Within DFT (r2SCAN), Co2Nb3Si4Ti (C2, monoclinic) is found to have an E_form of -0.70 eV/atom.
InNbRuSc (P4mm, tetragonal) was studied in SCAN, where its E_form equals -0.45 eV/atom.
Within DFT-PBEsol, SSe4Y5 (I4/mmm, tetragonal) is found to have an E_form of -1.91 eV/atom.
Hf4N4Zr (I4/m, tetragonal) was studied in r²SCAN+SOC, where its E_form equals -1.72 eV/atom.
FePt3Cu2 (P4/mmm) was studied in hybrid DFT (HSE06), where its E_form equals -0.35 eV/atom.
MgLu2S3 (P-3m1) was studied in hybrid DFT (HSE06), where its E_form equals -1.84 eV/atom.
Within DFT-PBEsol, half-Heusler TiNiGe (F-43m) is found to have an E_form of -0.74 eV/atom.
Within DFT-PBEsol, I3InZn (C2/m, monoclinic) (remark: doubtful: it includes the strain energy of another functional's geometry) is found to have an E_form of -0.66 eV/atom.
Al2Ga5P4Sb3 (R3m, rhombohedral) was studied in DFT (LDA) (remark: doubtful: it includes the strain energy of another functional's geometry), where its E_form equals -0.21 eV/atom.
BrF2Na (R-3m, rhombohedral) was studied in DFT (r2SCAN), where its E_form equals -1.85 eV/atom.
Ca3LaSe4 (Cmmm, orthorhombic) was studied in DFT (r2SCAN), where its E_form equals -2.27 eV/atom.
Within rVV10, Sb2Se3S (Cm) is found to have an E_form of -0.24 eV/atom.